Simulation summary

bare W(110), reaction [C5H14NSi]* + Zr(NMe2)4 → NMe2* + [C5H14NSi]Zr(NMe2)3* (Zr(NMe2)4 = tetrakis(dimethylamido)zirconium) at a full inhibitor layer of (dimethylamino)trimethylsilane (bound by SiMe3(NMe2) → SiC5H14N* + ½ H2; 2.0 per nm²), 1.48 nm² cell, gas at 10 Pa | transition-state theory on r2SCAN+rVV10 (remark: not checked against measurements; the product can fall back, so it assumes a further step that takes 1 s; with estimated vibrations) | base-10 logarithm of the per-site net rate in s⁻¹ at 150 °C, assuming no competing reactions -23.1 | base-10 logarithm of the per-site net rate in s⁻¹ at 250 °C, assuming no competing reactions -21.0 | base-10 logarithm of the per-site net rate in s⁻¹ at 350 °C, assuming no competing reactions -20.8